KBe₄P₃ (No. 63) by DFT-r2SCAN => cell volume per atom 14.7 Å3/atom
MgHf₂O₅ (No. 63) by DFT-HSE06 => cell volume per atom 13.3 Å3/atom
(013) Zr₃AsSe surface (No. 62) by RPBE => RPBE-calculated carbon adsorption energy ΔE_C* 0.98 eV, RPBE-calculated oxygen adsorption energy ΔE_O* -2.78 eV, RPBE adsorption energy difference E_ads(C) − E_ads(O) 3.76 eV
CsAs₂S₃ (No. 44), start: r²SCAN by GW (G0W0@r²SCAN) => calculated energy gap 3.29 eV